Formula & Case & Theory & Remark & Result \\
\hline
fluorinated (-111) surface of monoclinic HfO2 with 18.3 F atoms per nm² & top Hf atom (originally bonded to already come out onto the surface, 6.3 Å from its site, and has 6 F) carrying 3 C2H5 (the surface has 3 F fewer), with surface reconstruction, 1.31 nm² surface cell & r2SCAN+rVV10 & the surface has many rebuilt forms, and lower ones may exist; the surface is metastable, as it has a lower form & Bader charge of the Hf atom 2.43 e; total Bader charge of the ligands -1.57 e; outward shift of the Hf atom 0.08 Å; bond length from the Hf atom to its nearest bonded surface atom 2.25 Å; N_b(Hf–surface), remaining 3 \\
amorphous HfO2 with 6.7 F per nm² & top Hf atom (originally bonded to 5 F and 1 O) carrying 1 H (the surface has 1 F fewer), 1.19 nm² cell & r2SCAN+rVV10 & one patch of a glass that a learned potential made; the surface is metastable, as it has a lower form & Bader charge of the Hf atom 2.73 e; outward shift of the Hf atom -0.07 Å; bond length from the Hf atom to its nearest bonded surface atom 1.97 Å; N_b(Hf–surface), remaining 4 \\
(100)-oriented HfF4 surface & top Hf atom (originally bonded to 6 F) carrying 2 CF3COO (the surface has 2 F fewer), A = 1.52 nm² per surface cell & r2SCAN+rVV10 & - & Bader charge of the Hf atom 2.90 e; total Bader charge of the ligands -1.38 e; outward shift of the Hf atom -0.01 Å; bond length from the Hf atom to its nearest bonded surface atom 2.05 Å; N_b(Hf–surface), remaining 5 \\
(100)-oriented HfF4 surface & top Hf atom (originally bonded to 6 F) carrying 3 hfac (the surface has 3 F fewer), A = 1.52 nm² per surface cell & r2SCAN+rVV10 & a state may be metastable; crowded by its periodic images & Bader charge of the Hf atom 2.96 e; total Bader charge of the ligands -2.04 e; outward shift of the Hf atom 0.19 Å; bond length from the Hf atom to its nearest bonded surface atom 2.08 Å; N_b(Hf–surface), remaining 5 \\